Simulation summary

According to TASK, extra Cu atom at an interstitial site near the SiO2/Si3N4 interface (0.5 Å into the amorphous SiO2 from interface 2, bonded to 2 N + 2 O at charge +2, bonded to 1 N + 1 O + 2 Si at charge -1) (remark: one site in one model; shallow levels aren't counted; its depth differs with its charge) has a stable charge with the Fermi level at the VBM of amorphous Si3N4 of 1 e and a stable charge with the Fermi level at the CBM of amorphous Si3N4 of -1 e.